## homogeneous gas reaction Sn(CH<sub>3</sub>)<sub>4</sub> + SiCl<sub>2</sub> → Sn(SiCl<sub>2</sub>CH<sub>3</sub>)(CH<sub>3</sub>)<sub>3</sub> (bond insertion)
ωB97X-D3(BJ) results
product Sn-C distance for the bond that was broken: 3.79 angstrom
Sn–C Mayer bond order in the product (broken bond): 0.00
new Sn–Si bond length in the product: 2.53 angstrom
Mayer bond index for the Sn-Si bond formed in the product: 0.85
new Si–C bond length in the product: 1.86 angstrom
Mayer bond index for the Si-C bond formed in the product: 1.16